DFT results

According to r2SCAN+rVV10, TaMo₂Se₆ in C2/m has a L* value of 66, a CIE a* of -1, a b* (CIELAB color) of -2 and a C* of 2.
According to r2SCAN, Sc₂Pd₅Sn in Pbam has a L* value of 77, a CIE a* of 0.00, a b* (CIELAB color) of -1 and a C* of 1.
At the r2SCAN level, Fe₃Ni₄ in I4/mmm shows a L* value of 83, a CIE a* of 0.00, a b* (CIELAB color) of 4 and a C* of 4.
According to r2SCAN, SrZn₂Sn₂ in P4/nmm has a L* value of 80, a CIE a* of -1, a b* (CIELAB color) of -1 and a C* of 2.
At the r2SCAN level, CaIr₂Zn₉ in I4₁/amd shows a L* value of 81, a CIE a* of 2, a b* (CIELAB color) of 0.00 and a C* of 2.
According to r2SCAN, YPt₂Al in Pnma has a L* value of 78, a CIE a* of 1, a b* (CIELAB color) of 2 and a C* of 2.
According to r2SCAN, β-LiPb has a L* value of 99, a CIE a* of 0.00, a b* (CIELAB color) of 1 and a C* of 1.
At the r2SCAN level, Ni₅Cu in P4/mmm shows a L* value of 86, a CIE a* of 0.00, a b* (CIELAB color) of 1 and a C* of 1.
At the r2SCAN level, La₂Pd₄Ge₃Si in P4̄m2 shows a L* value of 75, a CIE a* of 0.00, a b* (CIELAB color) of 7 and a C* of 7.
At the r2SCAN level, Rh₅Zn in Cmmm shows a L* value of 90, a CIE a* of 0.00, a b* (CIELAB color) of 2 and a C* of 2.
According to r2SCAN, La₃Ni₂Ga₃ in P6̄2m has a L* value of 80, a CIE a* of 7, a b* (CIELAB color) of 1 and a C* of 7.
At the r2SCAN level, TiCu₈Zn₂ in C2/m shows a L* value of 86, a CIE a* of -1, a b* (CIELAB color) of 0.00 and a C* of 1.
At the r2SCAN+rVV10 level, TiAs2Te6 in C2/m shows a L* value of 76, a CIE a* of 0.00, a b* (CIELAB color) of -9 and a C* of 9.
At the r2SCAN level, FeB in Cmcm shows a L* value of 74, a CIE a* of 2, a b* (CIELAB color) of 1 and a C* of 2.
At the r2SCAN level, Ba₂CaGa₂ in R3̄m shows a L* value of 76, a CIE a* of -5, a b* (CIELAB color) of -1 and a C* of 6.
According to r2SCAN, EuCu₂Si₂ in I4/mmm has a L* value of 72, a CIE a* of 1, a b* (CIELAB color) of 5 and a C* of 5.